Simulation summary

Calculations on alpha′-Ag3In in No. 221 (+0.5% uniaxial strain along [111]) with AM05 yield a density of states within about 0.2 eV of the Fermi level of 0.295 states/eV per atom and a mean Fermi velocity of 12.22 10⁵ m/s.